[DD-PBE0 on HSE06 geometries] C in Fd-3m, Ag on C's site, charge 0, spin 3/2, about Td symmetry, nucleus: Ag with 12 C at 1.90 to 2.58 Å, part of the defect and with the most spin: net unpaired spin inside the atomic Voronoi polyhedron = 0.530 electrons